According to SCAN, InAlP2 (P3m1) has a calculated E_g^dir of 2.029 eV. Measurements on Al0.5In0.5P (alloy, F-43m) find a smallest direct gap of 2.61 eV (film, 6e+17 carriers per cm³, p-type cladding layer in laser structure, photoreflectance).